Simulation summary

| Compound | Case | Theory | Remark | Segregation energy from a substitutional site in bulk Ir (negative if bound) [eV] |
|---|---|---|---|---|
| Cr impurity at the Sigma 11 (113) symmetric tilt boundary about [1-10] in fcc Ir | substituting on the most compressed Ir site, one solute atom per 0.86 nm² | DFT (r2SCAN) | this method missed its lab check | 0.00 |
| Ag segregant at the Ti-terminated Ir(111)/TiN(111) coincidence interface | substituting on the most open Ir site, one solute atom per 1.02 nm², matched at 16:13 surface cells, rotated by 13.9°, TiN strained by 0.8% and 0.8% | DFT (r2SCAN) | not checked against measurements; an idealized interface, with no sites tried inside the TiN | -0.23 |